formula, space group, case, functional, result
ScTiV2, Fm-3m, -, PBEsol, largest atom-resolved magnetic moment 1.98 μ_B; saturation magnetization 0.00 T; unsigned degree of spin polarisation at E_F 0.00 %; energy by which FM order is favored over the best competing order -228 meV per magnetic atom
Au8ZnHg3O16, "C2, No. 5", -, DD-RSH-CAM with spin-orbit coupling, calculated band gap E_g 2.92 eV
SnPd2Li, "Fm-3m, No. 225", (110) face, r2SCAN, WF 4.24 eV
Sc6MgS8, "Fm-3m, No. 225", -, r2SCAN+rVV10, formation energy -2.15 eV per atom
BeSe, P63mc, -, r2SCAN+rVV10, modulus of rigidity 57 GPa; Young's modulus 138 GPa
IrAlTeO6, "P4_2nm, No. 102", (110) face, r2SCAN, ionization potential (IP) 6.28 eV
GeSiBr, "P-3m1, No. 164", "temperature: 300, bands: hse06, carriers: electrons, doping: 19", derived from HSE06 and from r2SCAN's bands fitted to HSE06's (with spin-orbit coupling), calculated band gap including spin-orbit coupling 1.55 eV
Bi2YLi, "P4/nmm, No. 129", (112) face, r2SCAN, WF 4.25 eV